Compound & Space group & System & Method & Remark & Result \\
\hline
Ni1 O2 Sb1 & R-3m, rhombohedral & - & r2SCAN & - & Curie Weiss temperature 14 K \\
BaIrGa & P4/nmm & 193Ir Mössbauer spectrum & r2SCAN+rVV10 & - & quadrupole splitting (Ir) 4.11 mm/s; field gradient Vzz (Ir) 26.6 ×10²¹ V/m²; field gradient's asymmetry (Ir) 0.00 \\
Y3Mg3RhIr2 & P-62m & - & r2SCAN & - & field gradient Vzz (Ir) 14.3 ×10²¹ V/m²; field gradient's asymmetry (Ir) 0.00; quadrupole coupling size (Ir) 281 MHz; highest NQR line (Ir) 141 MHz \\
calcium carbide-III & C2/m, monoclinic & p-type carriers & HSE06 + spin-orbit coupling & - & highest power factor over relaxation time (300 K) 25 ×10¹⁰ W/(m K² s); highest power factor over relaxation time (600 K) 39 ×10¹⁰ W/(m K² s); highest power factor over relaxation time (900 K) 44 ×10¹⁰ W/(m K² s) \\
Au2 Cl8 Mn1 & C2/c, monoclinic & 197Au nuclear gamma resonance (NGR) spectrum & r2SCAN+rVV10 & - & quadrupole splitting (Au) -0.42 mm/s; field gradient Vzz (Au) -3.48 ×10²¹ V/m²; field gradient's asymmetry (Au) 0.95 \\
a-O-Ti (33.3 at.% Ti, balance O) & - & Co dopant on a Ti site (CoTi) & HSE06 & this method failed its lab check; a learned potential made the glass & standard deviation over sites of the transition level above valence band (-1/-2) 0.38 eV \\
C5 Nb2 Sc5 & C2/m, monoclinic & - & r2SCAN & - & resistivity times mean free path along worst axis 41.7 ×10⁻¹⁶ Ω m² \\
B1 O9 Tb3 W1 & P6$_3$, hexagonal & W vacancy (VW) & r2SCAN with HSE06 band edges & further charges may be stable & zero phonon line (electron capture at charge -1) 2.74 eV; relaxation energy (electron capture at charge -1) 0.91 eV; mean phonon energy (electron capture at charge -1) 70 meV; lower bound on the Huang Rhys factor (electron capture at charge -1) 13.0; classical barrier to nonradiative capture (electron capture at charge -1) 0.92 eV; emission peak if radiative (electron capture at charge -1) 1.83 eV \\
Sr3Co(CN)3 & P63/m & at 300 K & r2SCAN & - & lattice thermal conductivity within one 100 nm grain (a) 1.5 W/(m K); lattice thermal conductivity within one 100 nm grain (b) 1.5 W/(m K); lattice thermal conductivity within one 100 nm grain (c) 3.2 W/(m K) \\
Al3 Ir2 Pd1 Zr3 & P-62m, hexagonal & - & r2SCAN & - & quadrupole coupling size (Ir) 882 MHz; highest NQR line (Ir) 441 MHz \\
SnNS & P21/c & electrons & HSE06 + spin-orbit coupling & - & Seebeck coefficient at 600 K (doping 1e+21 per cm³) -79 μV/K \\
Cu2 Nd4 O7 & C2/m, monoclinic & p-type carriers & HSE06 & - & Seebeck coefficient at 900 K (doping 1e+18 per cm³) 788 μV/K; Seebeck coefficient at 900 K (doping 1e+19 per cm³) 589 μV/K; Seebeck coefficient at 900 K (doping 1e+20 per cm³) 390 μV/K; Seebeck coefficient at 900 K (doping 1e+21 per cm³) 186 μV/K \\
Fe4 Pt1 & I4/m, tetragonal & - & r2SCAN & - & width of hyperbolic range 0.00 eV \\
Fe4 V3 & R-3, rhombohedral & - & r2SCAN + spin-orbit coupling & - & magnetic anisotropy constant 0.010 MJ/m³; magnetic anisotropy energy 0.0008 meV per magnetic atom \\
O1 Os1 P1 Pr1 & P4/nmm, tetragonal & - & r2SCAN & - & field gradient Vzz (Os) 21.9 ×10²¹ V/m²; field gradient's asymmetry (Os) 0.00; quadrupole coupling size (Os) 455 MHz; highest NQR line (Os) 228 MHz \\
S3 Sb1 Y1 & P2$_1$/m, monoclinic & - & r2SCAN+rVV10 and r2SCAN & - & electron polaron mass 1.2 m_e \\